Simulation summary

DFT (r2SCAN) gives Ta$_{24}$NbW$_7$ (Fm$\bar{3}$m, No. 225) a ΔH$_f$ of -0.03 eV atom⁻¹.
DFT (r2SCAN) gives Ag3O (P-31m) a ΔH$_f$ of -0.13 eV atom⁻¹.
HSE06+D3 gives Zr3Te4S2 (P3m1) a ΔH$_f$ of -1.27 eV atom⁻¹.
DFT (r2SCAN) predicts that Zr2Be2Pb (Cmmm) has a ΔH$_f$ of -0.32 eV atom⁻¹.
DFT (r2SCAN) gives Li$_2$HfMoO$_6$ (R3, No. 146) a ΔH$_f$ of -2.67 eV atom⁻¹.
DFT (r2SCAN) gives Ni$_5$Ge$_2$ (P6$_3$cm, No. 185) a ΔH$_f$ of -0.24 eV atom⁻¹.
DFT (r2SCAN) predicts that PdBe$_{16}$Sn$_8$Ge$_7$As$_{32}$ (P2, No. 3) has a ΔH$_f$ of -0.21 eV atom⁻¹.
DFT (r2SCAN) gives MgPdAl (Pnma, No. 62) a ΔH$_f$ of -0.64 eV atom⁻¹.
DFT (r2SCAN) gives La3AgN (Pnma) a ΔH$_f$ of -0.76 eV atom⁻¹.
r2SCAN+rVV10 gives Bi$_4$InSe$_7$ (C2/m, No. 12) a ΔH$_f$ of -0.42 eV atom⁻¹.
DFT (r2SCAN) gives SrGdRh$_4$ (F$\bar{4}$3m, No. 216) a ΔH$_f$ of -0.50 eV atom⁻¹.
DFT (r2SCAN) gives YZrSb (I4/mmm, No. 139) a ΔH$_f$ of -0.94 eV atom⁻¹.
DFT (r2SCAN) gives Ga$_4$Al$_2$O$_9$ (P$\bar{3}$c1, No. 165) a ΔH$_f$ of -2.47 eV atom⁻¹.
DFT (r2SCAN) gives Mg$_2$FeIr$_5$B$_2$ (P4/mbm, No. 127) a ΔH$_f$ of -0.50 eV atom⁻¹.
DFT (r2SCAN) predicts that NaAg$_7$Cd$_4$Ge$_4$S$_{16}$ (P1, No. 1) has a ΔH$_f$ of -0.50 eV atom⁻¹.
DFT (r2SCAN) predicts that CsNaTe (P4/nmm, No. 129) has a ΔH$_f$ of -1.24 eV atom⁻¹.
r2SCAN+U predicts that GaV$_2$O$_4$ (I4$_1$/amd, No. 141) has a ΔH$_f$ of -2.37 eV atom⁻¹.
r2SCAN+U predicts that CrOF$_3$ (chromium oxide trifluoride) (P4$_1$, No. 76) has a ΔH$_f$ of -2.27 eV atom⁻¹.
r2SCAN0 predicts that MgSc2O4 (Fd-3m) has a ΔH$_f$ of -3.63 eV atom⁻¹.
DFT (PBEsol) gives HfTa5C6 (C2/m) a ΔH$_f$ of -0.75 eV atom⁻¹.
DFT (r2SCAN) gives Ca$_2$Pt$_4$As$_2$P (I$\bar{4}$m2, No. 119) a ΔH$_f$ of -0.96 eV atom⁻¹.
r2SCAN+U predicts that Ti$_7$NbV$_{16}$O$_{32}$ (I$\bar{4}$2m, No. 121) has a ΔH$_f$ of -2.64 eV atom⁻¹.
DFT (r2SCAN) gives Ba2GaN (Cmcm) a ΔH$_f$ of -0.42 eV atom⁻¹.
r2SCAN+rVV10 gives Si$_3$Te$_4$ (R$\bar{3}$m, No. 166) a ΔH$_f$ of 0.10 eV atom⁻¹.